DFT results

crystal & theory & volume [Å³ per atom] \\
\hline
B2 ruthenium monosilicide & revPBE & 12.7 \\